Calculated properties

single Ir adatom on the Ru(0001) surface
functional: r²SCAN+rVV10
nearest Ru neighbor distance in the transition-state geometry of the most favorable hop: 2.37 Å
height above the topmost atom of the clean surface at the saddle point of the lowest-barrier hop: 1.88 Å
Bader charge at the saddle point of the lowest-barrier hop: -0.33 e
adatom spin moment magnitude (Hirshfeld) at the lowest-barrier hopping saddle point: 0.96 μB